Simulation summary

compound; theory; formation energy [eV/atom]; experiment
L12 Al3Ti; DFT (r2SCAN); -0.41; Al3Ti (I4/mmm): formation enthalpy = -35 kcal/mol (298 K)